Computed values

We ran PW91 on CsKMg2F6 (space group Fm-3m) and found that its hole mass (harmonic mean over directions) is 1.164 m_e.

We ran r2SCAN meta-GGA on trigonal ordered Sc0.5Al0.5N (space group #156) and found that its calculated widest gap near the Fermi level is 3.722 eV and its calculated gap between filled and empty levels is 3.722 eV.